CaGa4 (space group I4/mmm), (100)-oriented surface, thickness t = 8.6 Å; r²SCAN; work function: 4.04 eV